1. monoclinic TlScW2O8 (P2/c, monoclinic): r²SCAN formation energy -2.51 eV/atom